DFT results

Q: What does r2SCAN+U give for AlCrW2O8 (P2/c) (at 600 K)?
A: The frequency below which heat is carried in 100 nm grains (50%) is 83 cm-1 and the frequency below which heat is carried in 100 nm grains (90%) is 306 cm-1.

Task: estimate the r²SCAN result for Mg₇Si₂O₈(OH)₆ phase A (at T = 300 K).
Answer: frequency below which heat is carried in 100 nm grains (50%) 98 cm-1 and frequency below which heat is carried in 100 nm grains (90%) 171 cm-1

Q: What does r²SCAN give for the strontium ruthenium iridium oxide SrRuIrO₆ (#149) (at T = 300 K)?
A: The frequency below which heat is carried in 100 nm grains (50%) is 69 cm-1 and the frequency below which heat is carried in 100 nm grains (90%) is 195 cm-1.

Q: What does r2SCAN+U give for CoGeRuO₆ (#163) (at T = 600 K)?
A: The frequency below which heat is carried in 100 nm grains (50%) is 92 cm-1 and the frequency below which heat is carried in 100 nm grains (90%) is 219 cm-1.

Task: estimate the r²SCAN result for the silver scandium tin sulfide AgScSnS₄ (#74) (at T = 600 K).
Answer: frequency below which heat is carried in 100 nm grains (50%) 41 cm-1 and frequency below which heat is carried in 100 nm grains (90%) 204 cm-1

Q: What does r2SCAN+rVV10 give for the mercury zinc sulfide Hg₃ZnS₄ (#215) (at T = 300 K)?
A: The frequency below which heat is carried in 100 nm grains (50%) is 40 cm-1 and the frequency below which heat is carried in 100 nm grains (90%) is 214 cm-1.

Q: What does r²SCAN give for iodosodalite (Na₄Al₃Si₃O₁₂I) (at T = 600 K)?
A: The frequency below which heat is carried in 100 nm grains (50%) is 78 cm-1 and the frequency below which heat is carried in 100 nm grains (90%) is 502 cm-1.

Task: estimate the r²SCAN result for Mn2CrVSe6 (R3) (at 600 K).
Answer: frequency below which heat is carried in 100 nm grains (50%) 58 cm-1 and frequency below which heat is carried in 100 nm grains (90%) 125 cm-1

Task: estimate the r²SCAN result for TmTaO4 (P2/c) (at 600 K).
Answer: frequency below which heat is carried in 100 nm grains (50%) 84 cm-1 and frequency below which heat is carried in 100 nm grains (90%) 477 cm-1

Q: What does r²SCAN give for the calcium manganese tungsten nitride Ca₂MnWN₄ (#31) (at T = 600 K)?
A: The frequency below which heat is carried in 100 nm grains (50%) is 65 cm-1 and the frequency below which heat is carried in 100 nm grains (90%) is 183 cm-1.

Task: estimate the r2SCAN+rVV10 result for the calcium yttrium telluride CaY₂Te₄ (#74) (at T = 600 K).
Answer: frequency below which heat is carried in 100 nm grains (50%) 47 cm-1 and frequency below which heat is carried in 100 nm grains (90%) 114 cm-1

Q: What does r2SCAN+rVV10 give for Ba₂ZrSe₂S₂ (#139) (at T = 300 K)?
A: The frequency below which heat is carried in 100 nm grains (50%) is 102 cm-1 and the frequency below which heat is carried in 100 nm grains (90%) is 204 cm-1.

Q: What does r²SCAN give for the yttrium niobium oxide YNbO₄ (#141) (at T = 300 K)?
A: The frequency below which heat is carried in 100 nm grains (50%) is 97 cm-1 and the frequency below which heat is carried in 100 nm grains (90%) is 271 cm-1.

Task: estimate the r²SCAN result for LiSi₂N₃ (#36) (at T = 600 K).
Answer: frequency below which heat is carried in 100 nm grains (50%) 188 cm-1 and frequency below which heat is carried in 100 nm grains (90%) 462 cm-1

Q: What does r²SCAN give for NiAs-type NiSe (at T = 300 K)?
A: The frequency below which heat is carried in 100 nm grains (50%) is 106 cm-1 and the frequency below which heat is carried in 100 nm grains (90%) is 166 cm-1.

Q: What does r2SCAN+U give for MnP₂O₇ (#2) (at T = 300 K)?
A: The frequency below which heat is carried in 100 nm grains (50%) is 119 cm-1 and the frequency below which heat is carried in 100 nm grains (90%) is 323 cm-1.

Task: estimate the r²SCAN result for orthorhombic GdF₃ (at T = 600 K).
Answer: frequency below which heat is carried in 100 nm grains (50%) 69 cm-1 and frequency below which heat is carried in 100 nm grains (90%) 206 cm-1

Q: What does r²SCAN give for the yttrium zirconium oxide YZrO₃ (#5) (at T = 300 K)?
A: The frequency below which heat is carried in 100 nm grains (50%) is 70 cm-1 and the frequency below which heat is carried in 100 nm grains (90%) is 175 cm-1.

Task: estimate the r²SCAN result for SrPbGeO4 (P212121) (at 300 K).
Answer: frequency below which heat is carried in 100 nm grains (50%) 38 cm-1 and frequency below which heat is carried in 100 nm grains (90%) 182 cm-1

Q: What does r²SCAN give for MoO3 (P63) (at 300 K)?
A: The frequency below which heat is carried in 100 nm grains (50%) is 91 cm-1 and the frequency below which heat is carried in 100 nm grains (90%) is 248 cm-1.

Q: What does r²SCAN give for CdSnGeAsP (#1) (at T = 600 K)?
A: The frequency below which heat is carried in 100 nm grains (50%) is 51 cm-1 and the frequency below which heat is carried in 100 nm grains (90%) is 101 cm-1.

Task: estimate the r²SCAN result for CoP2 (P21/c) (at 600 K).
Answer: frequency below which heat is carried in 100 nm grains (50%) 175 cm-1 and frequency below which heat is carried in 100 nm grains (90%) 279 cm-1

Task: estimate the r2SCAN+rVV10 result for CrPSe₃S (#12) (at T = 300 K).
Answer: frequency below which heat is carried in 100 nm grains (50%) 45 cm-1 and frequency below which heat is carried in 100 nm grains (90%) 134 cm-1

Q: What does r²SCAN give for the silver manganese tin sulfide AgMnSnS₄ (#74) (at T = 300 K)?
A: The frequency below which heat is carried in 100 nm grains (50%) is 45 cm-1 and the frequency below which heat is carried in 100 nm grains (90%) is 212 cm-1.